{"compound": "clean (0001) surface of β-Si₃N₄", "system": "surface Si atom (bonded to 3 N, and to F of the adsorbate; 0.4 Å below the adsorbate-free surface's top heavy atom) beside intact adsorbed CF4, coverage 0.67 per nm²", "method": "r2SCAN on r2SCAN+rVV10 geometries", "remark": "the surface is metastable, as it has a lower form; at best metastable, as a reacted form is lower", "net Bader charge of the silicon atom in the ground state [e]": 3.02, "Bader charge of Si with the core hole (hole charge included) [e]": 2.91}